First-principles data

* ZnLiRbO₂ (P3m1, no. 156): PET-OMAD-S (machine-learned potential) bulk elastic modulus 72 GPa
* ordered CsSnCl₂.₅I₀.₅ (Amm2, no. 38): DFT-r2SCAN volume 38 Å^3/atom
* BiPO₄ (bismuth phosphate) (Cmcm, no. 63), under 8 GPa: HSE06+BSE E_b (lowest direct exciton) 0.469 eV, energy of the lowest optically active exciton 5.032 eV, BSE refractive index at 589 nm 2.166
* CuPt-type In₀.₅Al₀.₅P, -3% (0001) biaxial strain: GFN1-xTB (tight binding) volume 23 Å^3/atom
* AlPS₂Se₂ (P1, no. 1): AFQMC cohesive energy per atom 3.643 eV atom⁻¹
* PbSiGe₂ (Pmm2, no. 25): DFT (LDA) average DOS within approximately ±0.2 eV of the Fermi level 0.073 states/eV per atom
* WK₂O₂F₄ (C2/m, no. 12): DFT-HSE06 calculated smallest direct gap 4.274 eV
* ordered YCuGe₀.₅Sn₀.₅ (P3m1, no. 156): rMS-RPBEl formation energy from the elements -0.7 eV atom⁻¹
* AuPbBi (F-43m): MS0 volume 28 Å^3/atom
* Cu₂SrGeS₂Se₂ (C2, no. 5): r2SCAN+rVV10 directionally averaged hole effective mass (harmonic mean) 1.106 m_e
* GaAlTe₃ (Cc, no. 9): DFT-r2SCAN volume 33 Å^3/atom
* V₃Ti₃C₂N₄ (P3m1, no. 156): DFT-PBEsol average DOS within approximately ±0.4 eV of the Fermi level 0.469 states/eV per atom, G_VRH 203.9 GPa, Hill-averaged Young's modulus 502.0 GPa, second-order elastic constant C11 577.0 GPa, second-order elastic constant C12 180.0 GPa, second-order elastic constant C13 179.8 GPa
* Ga₂MoTi₂ (C2/m, no. 12): DFT-PBEsol formation energy from the elements -0.3 eV atom⁻¹
* TiBa₂LiO₆ (Fm3̄m, no. 225): DFT-r2SCAN (remark: doubtful: two programs disagree under PBEsol) average DOS within approximately ±0.2 eV of the Fermi level 0.677 states/eV per atom, highest spin magnetic moment among all atomic sites 0.516 Bohr magnetons
* Li2CdGeSe2S2 (P1): DFT-PBEsol formation energy from the elements -0.8 eV atom⁻¹
* h-boron nitride, uniaxial [11̄00] strain of +1.5%: r2SCAN+rVV10 calculated VBM–CBM gap 4.6 eV; vs experiment: unstrained BN (hexagonal, P63/mmc): band gap = 5.96 eV (indirect)